First-principles data

Hf on Al's site in a stack of amorphous Al2O3 between Mo(110) electrodes with 6.2 more O per nm², 2.3 Å from the electrode's outer plane at interface 1, at a site bonded to 5 O, 8.9×10¹³ per cm² | GGA-PBEsol (remark: one site in one model) | change in the electrode's Bader electron count caused by the defect 0.43 | Bader partial charge of Hf 2.43 e
Cl_O substitution in the TiN(001)/amorphous HfO2/TiN(001) sandwich, 2.4 Å from the outermost electrode layer at interface 1, site with 2 Hf + 1 Ti nearest neighbours, areal density 8.6×10¹³ cm⁻² | r²SCAN (remark: one site in one model) | change in the electrode's Bader electron count caused by the defect 0.46 | closest-neighbor bond length of the Cl atom, to Hf 2.380 angstrom | Bader partial charge of Cl -0.72 e
substitutional Nb at the Al site in amorphous Al2O3 between two Ru(0001) electrodes, 2.1 Å from the outermost electrode layer at interface 1, site with 3 O + 2 Ru nearest neighbours, areal density 10.5×10¹³ cm⁻² | LAK (remark: one site in one model) | change in the electrode's Bader electron count caused by the defect 0.18 | Bader partial charge of Nb 1.96 e